DFT results

Q: What does rMS-RPBEl give for the neutral point defect Mg_Ca in CaMg2AsSb (space group P3m1) (45-atom cell, from the pure elements)?
A: The formation energy is 1.9 eV.

Q: What does GGA-PBEsol give for HfZrMoRh (space group P4mm)?
A: The density of states within about 0.4 eV of the Fermi level is 0.777 states/eV per atom.

Q: What does GGA-PBEsol give for the point defect Gd_La (site 1 of 2) in CaLa2Ir (space group R3m) (1 in 14)?
A: The density of states within about 0.4 eV of the Fermi level is 1.052 states/eV per atom, the spin polarisation near the Fermi level is -1.99 %, the net spin moment of the cell is 7.473 μB and the largest spin moment on one atom is 6.997 μB.

Q: What does GGA-PBEsol give for Cr substituting for Cd in stannite Cu2CdSiTe4 (space group I-42m) (1 in 4)?
A: The net spin moment of the cell is 4 μB and the largest spin moment on one atom is 3.688 μB.